Calculated properties

SiHOC(CH3)(CHC(CH3)(O))* → SiOC(CH3)(CHC(CH3)(O))* + H* on Co/Si-terminated CoSi(100) by optB88-vdW//rev-vdW-DF2 (remark: the same calculation in rev-vdW-DF2 missed its lab check) → E_a from the adsorbed reactant 0.44 eV
the reaction Ir(C2H4)(Cp)* → Ir(Cp)* + C2H4* on Si-terminated IrSi(011) (axes b < a < c) by optB88-vdW//rev-vdW-DF2 (remark: the same calculation in rev-vdW-DF2 missed its lab check) → E_a from the adsorbed reactant 0.71 eV
the reaction star-C4* → CCC* + C* on Ru/Si-terminated CsCl-type RuSi(110), star-C4: three bare carbon atoms around a fourth by optB88-vdW//rev-vdW-DF2 (remark: the same calculation in rev-vdW-DF2 missed its lab check) → E_a from the adsorbed reactant 1.22 eV
the reaction NH* → H* + N* on Al/Ni-terminated NiAl(110) precovered with 10.7 O per nm², 0.94 nm² cell by RPBE//rev-vdW-DF2 (remark: the surface itself rearranges; the layer rearranges into a higher form than its reference, and a lower one may exist) → E_a from the adsorbed reactant 1.29 eV
the reaction SiCl2* → SiCl* + Cl* on Ir(111) by RPBE//rev-vdW-DF2 → E_a from the adsorbed reactant 0.23 eV, E_TS relative to the gas-phase reactant -2.41 eV
dissociation step *CHCCHCHC → *CCHCHC + *CH on the (111) facet of Ni by RPBE//rev-vdW-DF2 → E_a from the adsorbed reactant 1.32 eV
elementary step Ti(N(CH3)2)Cl2* → TiCl2* + N(CH3)2* over N–Ti-terminated TiN(100) by rev-vdW-DF2 (remark: this method missed its lab check) → E_a from the adsorbed reactant 1.64 eV
the reaction AlH(acac)* → AlH* + acac* on Al/Ir-terminated IrAl(110), acac: acetylacetonate by rev-vdW-DF2 (remark: this method missed its lab check; a bond is so stretched that an adsorbate may be little more than its pieces; the saddle has no imaginary mode on a rigid slab; the surface itself rearranges; the barrier may be far too high, as the path may not begin at the reactant's lowest pose) → E_a from the adsorbed reactant 1.96 eV
BO* → B* + O* on Mo(111) by RPBE//rev-vdW-DF2 → E_a from the adsorbed reactant 0.87 eV
CH3Cl(a) → CH3(a) + Cl(a) on the Si-terminated (10-12) face of TaSi2 by optB88-vdW//rev-vdW-DF2 (remark: the same calculation in rev-vdW-DF2 missed its lab check; a structure isn't fully relaxed) → E_a from the adsorbed reactant 0.68 eV, E_TS relative to the gas-phase reactant 0.31 eV
decomposition of *HCOOH to *HCO and *OH on CO-modified Rh(111) (CO coverage 9.9 nm⁻²), A = 1.01 nm² by optB88-vdW//rev-vdW-DF2 (remark: the same calculation in rev-vdW-DF2 missed its lab check on clean surfaces' barriers; the barrier may be too high, as the path starts above the reactants' lowest state) → E_a from the adsorbed reactant 1.47 eV, reverse activation barrier from the separately adsorbed products 0.64 eV, E_TS relative to the gas-phase reactant 0.50 eV
dissociation step *C2H5 → *CH3 + *CH2 on the (110) facet of CoAl terminated by both Al and Co by RPBE//rev-vdW-DF2 → E_a from the adsorbed reactant 1.20 eV